Computed values

HSE06 gives Mn_Ga–Cd_Ga in alpha-gallium(III) nitride (charge 0, spin 3/2, about Cs symmetry, nucleus: Ga with 4 N at 1.89 to 2.01 Å, 3.24 Å from the atom with the most spin, mean of 2 alike) (remark: the isotropic part lacks core polarization) a smallest-magnitude principal value of the ⁶⁹Ga hyperfine tensor of 23.2 MHz, an intermediate-magnitude principal value of the ⁶⁹Ga hyperfine tensor of 23.5 MHz and a largest-magnitude principal value of the ⁶⁹Ga hyperfine tensor of 27.7 MHz.